{"formula": "short-circuited Zr(0001)/wurtzite AlN(0001)/Zr(0001) capacitor", "case": "8 cation planes thick, hcp Zr strained to fit the film, single domain", "xc": "r²SCAN+rVV10", "remark": "not checked against measurements", "mean out-of-plane polar cation–anion off-centring in the bulk material [angstrom]": 0.59}
{"formula": "intermediate in the aqueous oxidation of the Si-H bond of Si(OH)2F-H by peracetic acid", "case": "3 further explicit waters, etchant at 1 mol/L, multistep oxidation; at this point: adduct", "xc": "ωB97M-V/SMD//B3LYP-D4", "WBI of the Si–H bond to the leaving group": 0.82, "IAO atomic charge at the Si centre [e]": 1.68, "intrinsic atomic orbital (IAO) charge of the departing hydrogen [e]": -0.26}
{"formula": "aluminum (Al)", "sg": "Fm3̄m", "case": "unsupported Ø 0.59 nm nanowire with [111] axial orientation, made, 12 atoms in one repeat length", "xc": "r2SCAN meta-GGA", "remark": "not checked against measurements; partly reconstructed from the ideal cut", "excess energy with respect to bulk at 0 K [eV atom⁻¹]": 0.760, "surface excess energy based on nominal area at 0 K [J/m²]": 1.14}
{"formula": "orthorhombic Pca2₁ HfO₂", "case": "epitaxially strained to the (001) plane of the polar phase at -1% biaxial strain, in its own lowest-energy orientation", "xc": "r²SCAN+rVV10", "V per cation [Å3]": 32.65, "σ∥ (mean in-plane stress, tensile positive) [GPa]": -5.1}
{"formula": "bare tungsten(110)", "case": "reaction [C2H3O2]* + Mo(MeCp)(CO)2(NO) → [C2H3O2]Mo(MeCp)(CO)(NO)* + CO (Mo(MeCp)(CO)2(NO) = dicarbonyl(methylcyclopentadienyl)(nitrosyl)molybdenum) at a full inhibitor layer of acetic acid (bound by AcOH → C2H3O2* + ½ H2; 7.4 per nm²), lateral cell area: 1.48 nm²", "xc": "rev-vdW-DF2//r²SCAN+rVV10", "remark": "not checked against measurements", "final-state energy with products adsorbed, relative to reactants at infinite separation [eV]": 0.95, "energy of the separated products relative to the separated reactants [eV]": 0.96}
{"formula": "cubic yttrium oxide", "sg": "Ia3̄", "case": "Si in an interstitial position (Siᵢ), lowest-energy structure on the migration pathway", "xc": "DFT (PBEsol)", "remark": "not checked against measurements", "charge-state +4 relaxation volume, Fermi level pinned to the valence band edge [Å3]": 21.7, "Ω_rel for q = +4 with EF at the conduction-band minimum [Å3]": 38.1}
{"formula": "(2×1)-reconstructed Si₀.₅Ge₀.₅(100) surface with each dimer atom terminated by one hydrogen atom", "case": "etch step (*Si)Si(OH)3 + H2O(g) → *SiH + Si(OH)4(g) (H2O breaking the last Si-Si back bond; once the site has reacted with 2 H2O), Si–O = 1.63/1.64/1.65 Å and Si–Si = 2.36 Å at the reacting Si before scission of its 2.36 Å bond, 1.22 nm² supercell", "xc": "rev-vdW-DF2//r²SCAN+rVV10", "remark": "not checked against measurements; may include the relief of strain in an etched pit; one random arrangement of the alloy", "energy of the separated products relative to the separated reactants [eV]": -0.98, "relative energy of the adsorbed product state (separated reactants = 0) [eV]": -1.41, "energy required to desorb the volatile reaction product [eV]": 0.42}
{"formula": "(001) face of silicon (2×1 structure, rest of the surface covered with H)", "case": "band of the rock of SiH2 bonded to Cl and Si (mixed with the motion of the slab's own bonds; one mode per cell) at the reacting site after the step SiH2Cl2(g) → SiH2Cl* + Cl* (at the two atoms of one dimer (bare Si and bare Si)), lateral cell size 2.4 nm²", "xc": "DFT (PBEsol)", "remark": "the product may have lower forms", "harmonic vibrational frequency [cm-1]": 456}